Crystal & Space group & Case & Functional & Remark & Strain normal to the (001) plane [%] \\
\hline
SnGeO$_{2}$ & #129 & ε$_{biax}$ = -3% in the (001) plane & r2SCAN+rVV10 & - & 1.695 \\
t-hafnium dioxide & - & ε$_{biax}$ = +1% in the (001) plane & GGA-PBEsol & - & -0.393 \\
La2CoCuSb4 & P-4m2 & +1.5% biaxial strain in the (001) plane & GGA-PBEsol & - & -1.412 \\
La$_{2}$AgZnSb$_{4}$ & #115 & ε$_{biax}$ = -3% in the (001) plane & r2SCAN meta-GGA & - & 3.254 \\
HfZrGe$_{2}$O$_{8}$ & #89 & ε$_{biax}$ = +2.4% in the (001) plane & GGA-PBEsol & - & -1.454 \\
Mn$_{3}$Co & #123 & ε$_{biax}$ = +1% in the (001) plane & GGA-PBE & doubtful & -0.864 \\
Sr$_{3}$AlNbO$_{7}$ & #107 & ε$_{biax}$ = -0.5% in the (001) plane & GGA-PBEsol & - & 0.527 \\
Ti$_{2}$NbN$_{3}$ & #139 & ε$_{biax}$ = +0.75% in the (001) plane & r2SCAN meta-GGA & - & -0.330 \\